{"formula": "low-density a-InGaZnO₄ (ρ = 5.53 g/cm³)", "case": "O atom (bonded to 3 In and 1 Zn at 1.94 to 2.27 Å), defect-free quenched configuration #8", "xc": "LAK on r2SCAN geometries", "remark": "such values missed their lab check; a learned potential made the glass", "quadrupole coupling C_Q of ¹⁷O [MHz]": 2.97}